amorphous InGaZnO4 cooled from the melt at 270 K/ps, O atom (neighbours Zn at 1.89 Å (which has 4 O), Zn at 1.94 Å (4 O), Zn at 2.12 Å (5 O), In at 2.14 Å (5 O)), sample 4, generated by quenching, no defect introduced, smeared by 1 eV, energy axis anchored to the peak position measured for ZnO / r2SCAN with half a core hole (remark: not checked against measurements; a learned potential made the glass) / peak cross-section of the O K-edge absorption (1st of 2 peaks): 0.79 Mb / peak cross-section of the O K-edge absorption (2nd of 2 peaks): 1.11 Mb